crystal  space group  system  functional  remark  result
In3PdZr12  P4/mmm  substitutional Ti on the Zr site (site 3 of 5), 4.17% Ti  r2SCAN  doubtful: the cells may differ in a second way, such as a distortion that only some of them made, so their differences needn't come from the stated change  density of states within about 0.4 eV of the Fermi level 0.957 states/eV per atom
GeTiZr  P-62m  (10-10) face, 12.2 Å film  r2SCAN  -  density of states within about 0.2 eV of the Fermi level 0.931 states/eV per atom
Bi2MgO6  P42/mnm  substitutional Nb on the Mg site, 1 in 4  vdW-DF-cx  doubtful  net spin moment of the cell 0.000 μB; largest spin moment on one atom 0.000 μB
B4GaP4Sb  I-4  -  PBEsol  -  hole mass (harmonic mean over directions) 0.359 m_e
BaGa2B2O7  R32  -  r2SCAN  -  median energy of the optical transitions 11.64 eV
Fr2Sb3  Fmmm  -  r2SCAN  -  volume 52.2 Å³ per atom
Se4Sr5Te  I4/m  (100) face, 9.9 Å film  HSE06  -  computed smallest direct gap 3.208 eV
Al2Mn  Fddd  -  PBEsol  -  density of states within about 0.4 eV of the Fermi level 0.595 states/eV per atom; spin polarisation near the Fermi level -58.35 %; largest spin moment on one atom 1.161 μB
AuNiPdTi  I-4m2  -  HSE06  doubtful: it includes the strain energy of another functional's geometry  energy of formation -0.48 eV per atom
CuPt2  I4/mmm  (001) face, 11.2 Å film  r2SCAN  -  surface energy 1.99 J/m²
Ag6MgY  C2/m  neutral Y-site vacancy, 32-atom cell, from the pure elements  LDA  doubtful: it includes the strain energy of another functional's geometry  defect formation energy 3.31 eV
double perovskite Ba2CdO6W  -  substitutional Ga on the Cd site, 1 in 4  r²SCAN+D3(BJ)  -  substitution energy 0.84 eV
Ge3IrMn2Sc3  Amm2  -  vdW-DF-cx  -  density of states within about 0.4 eV of the Fermi level 0.697 states/eV per atom; spin polarisation near the Fermi level -27.16 %; largest spin moment on one atom 3.014 μB
Al2Fe3Si  P63/mmc  -  MACE-MPA-0 (machine-learned potential)  -  volume 12.3 Å³ per atom
Pt3Ti2Zn2  R-3m  (0001) face, 6.6 Å film  PBEsol  -  density of states within about 0.2 eV of the Fermi level 0.606 states/eV per atom
P2SbSn4  R-3m  -  PBEsol  -  density of states within about 0.4 eV of the Fermi level 0.381 states/eV per atom